Calculated properties

Formula & Symmetry & Theory & Nearest neighbours (Po–Po) [Å] & Nearest neighbours (Tl–Po) [Å] \\
\hline
Tl$_2$Po$_3$ & C2/c & r2SCAN+rVV10 & 3.06 & 3.49 \\